formula  space group  system  functional  specific surface energy [J/m2]
SrPtZn (210)  Pnma  -  DFT-LDA  0.92
eta-carbide-type Ti3Cu3O (110)  -  -  r²SCAN  1.96
BiAl(BO3)2 (11-1)  C2  -  r²SCAN  0.77
ErNi2Ge2 (105)  I4/mmm  non-spin-polarized  r²SCAN  1.37